Calculated properties

At the LDA level, a Ga-for-Si substitution (site 5 of 5) in CSi (Cm) (1-in-15 replacement) shows a DOS within ~0.4 eV of EF of 0.063 states/eV per atom.

At the PBEsol level, a Zr-for-Hf substitution (6-fold site) in Hf3Si2 (P4/mbm) (1-in-18 replacement) shows a DOS within ~0.4 eV of EF of 0.657 states/eV per atom.

At the LDA level, Ge2Sn (Cm) shows a DOS within ~0.4 eV of EF of 0.098 states/eV per atom.

According to r²SCAN+rVV10, a neutral Se vacancy defect (next to 3 Nb) in NbSe4W (P-6m2) (calculated in a cell of 24 atoms) has a DOS within ~0.4 eV of EF of 0.221 states/eV per atom.

At the PBEsol level, Bi substituting for Si (14-fold site) in HfTiSi4 (F222) (1 in 24) shows a DOS within ~0.4 eV of EF of 0.324 states/eV per atom.

According to PBEsol, NbWIr2O8 (Cmmm) has a DOS within ~0.4 eV of EF of 0.320 states/eV per atom.

At the LDA level, TiMoSe2Te2 (P3m1) shows a DOS within ~0.4 eV of EF of 0.447 states/eV per atom.

According to PBEsol, a C-for-N substitution (next to 3 Mo and 3 W) in Mo3N4W (P-6m2) (1-in-16 replacement) has a DOS within ~0.4 eV of EF of 0.371 states/eV per atom.

According to r²SCAN, CHf2N4Ti3 (R-3m) has a DOS within ~0.4 eV of EF of 0.358 states/eV per atom.

At the r²SCAN level, an Ag-for-Hg substitution in CsCl-type HgLi (1-in-16 replacement) shows a DOS within ~0.4 eV of EF of 0.295 states/eV per atom.

At the WC level, a neutral Sr vacancy defect in Sb2SrZn2 (P-3m1) (calculated in a cell of 30 atoms) shows a DOS within ~0.4 eV of EF of 0.218 states/eV per atom.

According to r²SCAN, a neutral C vacancy defect in CNb2 (P-3m1) (27-atom supercell at -1% (0001) epitaxial strain) has a DOS within ~0.4 eV of EF of 0.550 states/eV per atom.

At the PBE level, a sheet of NbWS4 shows a DOS within ~0.4 eV of EF of 0.435 states/eV per atom and a mean 2D Young's modulus of 113.9 N/m.

At the r²SCAN level, a Ta-for-W substitution in HfO4W (Cmmm) (1-in-4 replacement) shows a DOS within ~0.4 eV of EF of 0.487 states/eV per atom.

According to r²SCAN, Ir2Si2TaZr (Pmn2_1) has a DOS within ~0.4 eV of EF of 0.445 states/eV per atom.

At the r²SCAN level, a nanosheet of S2Ta shows a DOS within ~0.4 eV of EF of 0.452 states/eV per atom.